Compound; Symmetry; Functional; Result
orthorhombic Mg3 Pd2 Sn1; Cmmm; r2SCAN; "Pd 4d contribution to N(E_F) in states per eV per Pd atom 0.12; Sn 5s contribution to N(E_F) in states per eV per Sn atom 0.049; Sn 5p contribution to N(E_F) in states per eV per Sn atom 0.48"
hexagonal Au2 Mg3 Y3 Zn1; P6̄2m; r2SCAN; "Y 4d contribution to N(E_F) in states per eV per Y atom 1.14; Au 5d contribution to N(E_F) in states per eV per Au atom 0.058; Zn 3d contribution to N(E_F) in states per eV per Zn atom 0.007"
orthorhombic Au4 Ca2 Pd3; Fmmm; r2SCAN; "Ca 3d contribution to N(E_F) in states per eV per Ca atom 0.16; Pd 4d contribution to N(E_F) in states per eV per Pd atom 0.33; Au 5d contribution to N(E_F) in states per eV per Au atom 0.054"
Y2CuIn; P4/mmm; r2SCAN; "Y 4d contribution to N(E_F) in states per eV per Y atom 0.84; Cu 3d contribution to N(E_F) in states per eV per Cu atom 0.12; In 5s contribution to N(E_F) in states per eV per In atom 0.029; In 5p contribution to N(E_F) in states per eV per In atom 0.33"
tetragonal Co2 Rh1 Ta1; P4/mmm; r2SCAN; "Ta 5d contribution to N(E_F) in states per eV per Ta atom 0.17; Co 3d contribution to N(E_F) in states per eV per Co atom 1.01; Rh 4d contribution to N(E_F) in states per eV per Rh atom 0.28"
orthorhombic Nb3 Sc2 Si3; Amm2; r2SCAN; "Sc 3d contribution to N(E_F) in states per eV per Sc atom 0.39; Nb 4d contribution to N(E_F) in states per eV per Nb atom 0.62; Si 3p contribution to N(E_F) in states per eV per Si atom 0.069"
Mn5Pd6Zn; Immm; r2SCAN; "Mn 3d contribution to N(E_F) in states per eV per Mn atom 0.063; Pd 4d contribution to N(E_F) in states per eV per Pd atom 0.037; Zn 3d contribution to N(E_F) in states per eV per Zn atom 0.002"
rhombohedral La4 Rh3; R3̄m; r2SCAN; "La 5d contribution to N(E_F) in states per eV per La atom 0.37; La 4f contribution to N(E_F) in states per eV per La atom 0.041; Rh 4d contribution to N(E_F) in states per eV per Rh atom 0.16"
monoclinic Co2 S1 Se1; P2; r2SCAN+rVV10; "Co 3d contribution to N(E_F) in states per eV per Co atom 0.63; Se 4p contribution to N(E_F) in states per eV per Se atom 0.30; S 3p contribution to N(E_F) in states per eV per S atom 0.27"
orthorhombic Bi5 In1; Cmmm; r2SCAN+rVV10; "In 5s contribution to N(E_F) in states per eV per In atom 0.16; In 5p contribution to N(E_F) in states per eV per In atom 0.24; Bi 6s contribution to N(E_F) in states per eV per Bi atom 0.034; Bi 6p contribution to N(E_F) in states per eV per Bi atom 0.56"
orthorhombic Ni1 Pt1 Ta1 V1; Pmmm; r2SCAN; "Ta 5d contribution to N(E_F) in states per eV per Ta atom 0.54; V 3d contribution to N(E_F) in states per eV per V atom 1.19; Ni 3d contribution to N(E_F) in states per eV per Ni atom 0.51; Pt 5d contribution to N(E_F) in states per eV per Pt atom 0.26"
LiY2AlO; P4/mmm; r2SCAN; "Y 4d contribution to N(E_F) in states per eV per Y atom 0.31; Al 3p contribution to N(E_F) in states per eV per Al atom 0.14; O 2p contribution to N(E_F) in states per eV per O atom 0.005"
monoclinic B2 Pd3 Rh1; C2/m; r2SCAN; "Rh 4d contribution to N(E_F) in states per eV per Rh atom 0.33; Pd 4d contribution to N(E_F) in states per eV per Pd atom 0.22; B 2p contribution to N(E_F) in states per eV per B atom 0.13"
monoclinic As2 Ba6 Cl1 I3; C2/m; r2SCAN+rVV10; "Ba 5d contribution to N(E_F) in states per eV per Ba atom 0.70; As 4s contribution to N(E_F) in states per eV per As atom 0.001; As 4p contribution to N(E_F) in states per eV per As atom 0.050; I 5p contribution to N(E_F) in states per eV per I atom 0.031; Cl 3p contribution to N(E_F) in states per eV per Cl atom 0.018"
monoclinic Ca2 O6 Sc1 Zr1; P2₁/c; r2SCAN; "Ca 3d contribution to N(E_F) in states per eV per Ca atom 0.065; Sc 3d contribution to N(E_F) in states per eV per Sc atom 0.056; Zr 4d contribution to N(E_F) in states per eV per Zr atom 0.047; O 2p contribution to N(E_F) in states per eV per O atom 1.09"
orthorhombic Ba2 Bi3 Ga1; Pmm2; r2SCAN+rVV10; "Ba 5d contribution to N(E_F) in states per eV per Ba atom 0.36; Ga 4s contribution to N(E_F) in states per eV per Ga atom 0.064; Ga 4p contribution to N(E_F) in states per eV per Ga atom 0.44; Bi 6s contribution to N(E_F) in states per eV per Bi atom 0.040; Bi 6p contribution to N(E_F) in states per eV per Bi atom 0.48"
SrCaPdAl; R3m; r2SCAN+rVV10; "Sr 4d contribution to N(E_F) in states per eV per Sr atom 0.65; Ca 3d contribution to N(E_F) in states per eV per Ca atom 0.46; Pd 4d contribution to N(E_F) in states per eV per Pd atom 0.19; Al 3p contribution to N(E_F) in states per eV per Al atom 0.99"
cubic Ga1 Pt2 Zr1; Fm3̄m; r2SCAN; "Pt 5d contribution to N(E_F) in states per eV per Pt atom 0.37; Zr 4d contribution to N(E_F) in states per eV per Zr atom 0.69; Ga 4s contribution to N(E_F) in states per eV per Ga atom 0.061; Ga 4p contribution to N(E_F) in states per eV per Ga atom 0.38"
rhombohedral Mo2 Ta1 Ti2; R3̄m; r2SCAN; "Ti 3d contribution to N(E_F) in states per eV per Ti atom 1.35; Ta 5d contribution to N(E_F) in states per eV per Ta atom 0.69; Mo 4d contribution to N(E_F) in states per eV per Mo atom 0.70"
orthorhombic In4 Mg5 Zn2; Pbam; r2SCAN; "Zn 3d contribution to N(E_F) in states per eV per Zn atom 0.007; In 5s contribution to N(E_F) in states per eV per In atom 0.11; In 5p contribution to N(E_F) in states per eV per In atom 0.44"
Ti4Zn3In; P4/mmm; r2SCAN; "Ti 3d contribution to N(E_F) in states per eV per Ti atom 0.55; Zn 3d contribution to N(E_F) in states per eV per Zn atom 0.011; In 5s contribution to N(E_F) in states per eV per In atom 0.006; In 5p contribution to N(E_F) in states per eV per In atom 0.16"
monoclinic Bi1 Sn1; C2/m; r2SCAN+rVV10; "Sn 5s contribution to N(E_F) in states per eV per Sn atom 0.080; Sn 5p contribution to N(E_F) in states per eV per Sn atom 0.37; Bi 6s contribution to N(E_F) in states per eV per Bi atom 0.041; Bi 6p contribution to N(E_F) in states per eV per Bi atom 0.44"
tau-boride Ni₂₀Al₃B₆; -; r2SCAN; "Ni 3d contribution to N(E_F) in states per eV per Ni atom 0.50; Al 3p contribution to N(E_F) in states per eV per Al atom 0.21; B 2p contribution to N(E_F) in states per eV per B atom 0.19"
Sr3Sn2Ge2; Immm; r2SCAN; "Sr 4d contribution to N(E_F) in states per eV per Sr atom 0.37; Sn 5s contribution to N(E_F) in states per eV per Sn atom 0.038; Sn 5p contribution to N(E_F) in states per eV per Sn atom 0.31; Ge 4s contribution to N(E_F) in states per eV per Ge atom 0.096; Ge 4p contribution to N(E_F) in states per eV per Ge atom 0.39"
Ti6FeRu; I4/mmm; r2SCAN; "Ti 3d contribution to N(E_F) in states per eV per Ti atom 1.03; Fe 3d contribution to N(E_F) in states per eV per Fe atom 0.45; Ru 4d contribution to N(E_F) in states per eV per Ru atom 0.25"
tetragonal B2 C2 La1; I4/mcm; r2SCAN; "La 5d contribution to N(E_F) in states per eV per La atom 0.42; La 4f contribution to N(E_F) in states per eV per La atom 0.075; B 2p contribution to N(E_F) in states per eV per B atom 0.074; C 2p contribution to N(E_F) in states per eV per C atom 0.041"
hexagonal Ag3 Au3 Zn10; P6̄2m; r2SCAN; "Ag 4d contribution to N(E_F) in states per eV per Ag atom 0.023; Au 5d contribution to N(E_F) in states per eV per Au atom 0.032; Zn 3d contribution to N(E_F) in states per eV per Zn atom 0.004"
orthorhombic Al2 Ba1; Imma; r2SCAN; "Ba 5d contribution to N(E_F) in states per eV per Ba atom 0.094; Al 3p contribution to N(E_F) in states per eV per Al atom 0.091"
triclinic Se19 Ti20; P1; r2SCAN; "Ti 3d contribution to N(E_F) in states per eV per Ti atom 0.52; Se 4p contribution to N(E_F) in states per eV per Se atom 0.043"
orthorhombic Ag4 Au1 In1; Cmmm; r2SCAN; "Ag 4d contribution to N(E_F) in states per eV per Ag atom 0.043; Au 5d contribution to N(E_F) in states per eV per Au atom 0.070; In 5s contribution to N(E_F) in states per eV per In atom 0.11; In 5p contribution to N(E_F) in states per eV per In atom 0.50"
rhombohedral Nb1 S6 Ti3; R3̄; r2SCAN; "Ti 3d contribution to N(E_F) in states per eV per Ti atom 1.00; Nb 4d contribution to N(E_F) in states per eV per Nb atom 1.17; S 3p contribution to N(E_F) in states per eV per S atom 0.089"
orthorhombic Fe2 Mn1; Cmcm; r2SCAN; "Mn 3d contribution to N(E_F) in states per eV per Mn atom 0.37; Fe 3d contribution to N(E_F) in states per eV per Fe atom 0.56"